Q: What does r2SCAN+rVV10 give for a surface Si atom (bonded to 3 N, and to O of the adsorbate; 0.2 Å below the adsorbate-free surface's top heavy atom) beside reacted EtOH (split into C2H5O (on Si) and H (on N)) on β-Si<sub>3</sub>N<sub>4</sub> (0001) surface without adsorbates (surface coverage 0.67 nm⁻²) (remark: the surface is metastable, as it has a lower form; other products may be lower)?
A: The shortest bond length Si-N is 1.71 Å, the longest bond length Si-N is 1.80 Å and the bond length Si-O (to the adsorbate) is 1.60 Å.

Task: estimate the r2SCAN + T-matrix and Boltzmann transport result for F on O's site in monoclinic ZrO2 (P21/c) (threefold O site, charge +1, no free-carrier scattering, 1e20 defects/cm³) (remark: this method missed its lab check on dopants that give free carriers; the defect's scattering is probably a little low; the host's anharmonic force constants fit less well than usual).
Answer: mean phonon-defect scattering rate (1.5 THz) 0.20 ns⁻¹, mean phonon-defect scattering rate (2 THz) 0.61 ns⁻¹, mean phonon-defect scattering rate (3 THz) 5.1 ns⁻¹, mean phonon-defect scattering rate (4 THz) 22 ns⁻¹, mean phonon-defect scattering rate (6 THz) 48 ns⁻¹ and mean phonon-defect scattering rate (8 THz) 47 ns⁻¹

Task: estimate the ωB97M-V//PBE0-D3(BJ) result for the gas-phase reaction SiH(NMe2)3 + H2O → SiH(NMe2)2(OH) + HNMe2 (remark: not checked against measurements).
Answer: reaction enthalpy at 298 K -40.3 kJ/mol, Gibbs energy of reaction at 298 K and 1 bar -50 kJ/mol, Gibbs energy of reaction at 500 K and 1 bar -57 kJ/mol and Gibbs energy of reaction at 700 K and 1 bar -65 kJ/mol

Q: What does r2SCAN meta-GGA give for N substituting for O adjacent to Sn substituting for Ga (NO–SnGa) in InGaZnO<sub>4</sub> (P2/m) (Ga and Zn ordered in rows, charge 0, on the O site with 2 Ga at 1.88 to 2.15 Å and 2 Zn at 1.97 Å, atom: Ga with 1 N at 1.88 Å and 3 O at 1.90 to 1.91 Å, 1.9 Å from the defect)?
A: The Bader charge of Ga (ground state) is 1.83 e and the change in the Bader charge of Ga (from the perfect crystal) is -0.10 e.

Q: What does PBEsol + Landauer transport give for O at the Σ19 (331)[1-10] symmetric tilt grain boundary in fcc Cu (interstitial dopant, areal concentration 0.9×10¹⁸ m⁻²) (remark: the same calculation in r2SCAN missed its lab check on pure metals' clean boundaries; may not be converged)?
A: The specific resistance added to the clean boundary's is 0.106 fΩ m², the specific resistance is 0.357 fΩ m², the mean electron reflection probability is 29.3 % and the Landauer conductance per area is 0.8186 ×10¹⁵ S/m².

Task: estimate the ωB97M-V without VV10//ωB97X-D3(BJ) result for gaseous RuI(CO) (name: carbonyliodoruthenium) (remark: a ground state's spin is unsure).
Answer: dipole moment 3.60 D

Q: What does HSE06+D3(BJ)//r2SCAN+rVV10 give for Sn_6 on unpassivated Si(100) p(2×2) (buckled-dimer reconstruction) (unreacted adsorbed state) (remark: the same calculation in r2SCAN+rVV10 missed its lab check; a larger cell may hold a lower, longer shape; the flat form isn't level)?
A: The energy of the heaped or upright form less the flat-lying form is 0.52 eV.

Q: What does HSE06 ΔSCF on r2SCAN+rVV10 geometries give for a C atom (bonded to H, N and C; one of 2 alike) of intact adsorbed pyridine on amorphous Al2O3 with 7.2 F per nm² (coverage 0.90 per nm²) (remark: not checked against measurements; one small patch, and a learned potential made the glass; the surface is metastable, as it has a lower form)?
A: The core-level C 1s binding-energy shift (relative to C bonded to H, N and C in gaseous pyridine) is 1.40 eV.

Q: What does r2SCAN+rVV10 with HSE06 band edges give for Cd substituting for Ge (CdGe) in rhombohedral GeTe (dopant-favourable growth limit, (Δμ_Cd, Δμ_Ge) = (-0.95, 0) eV with respect to the elements) (remark: the defect may not keep this charge in a larger cell; not checked against measurements)?
A: The formation energy with Fermi level at valence band top (charge -1) is 1.10 eV and the formation energy with Fermi level at valence band top (charge -2) is 1.95 eV.

Task: estimate the r2SCAN+rVV10 result for a C atom (bonded to 2 H, O and C) of intact adsorbed EtOH on amorphous HfO<sub>2</sub> with 6.7 OH groups/nm² (surface coverage 0.84 nm⁻²) (remark: one small patch, and a learned potential made the glass).
Answer: shortest bond length C-H 1.09 Å, longest bond length C-H 1.10 Å, bond length C-O 1.45 Å, bond length C-C 1.51 Å and height above the adsorbate-free surface's top heavy atom -1.1 Å

Task: estimate the r2SCAN+rVV10 result for a substrate-free Hf<sub>0.5</sub>Zr<sub>0.5</sub>O<sub>2</sub> film 8 cation layers thick, cut parallel to the (110) plane of the monoclinic P21/c crystal (ordered in alternate Hf and Zr planes, 2×1 simulation cell, zero adsorbate coverage) (remark: not checked against measurements).
Answer: surface stress along the cell's 10.54 Å edge (positive if tensile) -2.57 N/m, surface stress perpendicular to the cell's 10.54 Å edge (positive if tensile) 1.61 N/m and magnitude of the shear surface stress along the cell's 10.54 Å edge 0.22 N/m

Q: What does ωB97X-D3(BJ) give for gaseous ScCl3(NH3)⁺ (doublet, cation of: amminetrichloroscandium)?
A: The highest Hirshfeld spin population on one Cl atom is 0.50 and the Hirshfeld spin population on the ammine ligand is 0.00.